Calculated properties

When a neutral Ni vacancy (5-fold site) in SrNi2Sb2 in P4/nmm (30-atom cell, from the pure elements) is calculated with PET-OMat-S (machine-learned potential), the formation energy E_f is 0.5 eV.